DFT results

scheelite-type barium tungstate
functional: GGA-PBE
Debye sound velocity: 2.18 km/s
max. P-wave velocity V_P over all directions: 4.08 km/s
speed of the slowest acoustic mode in its slowest direction: 1.56 km/s
polycrystalline acoustic impedance: 23.1 MRayl
Cahill–Watson–Pohl κ_L,min at T = 300 K: 0.60 W/m·K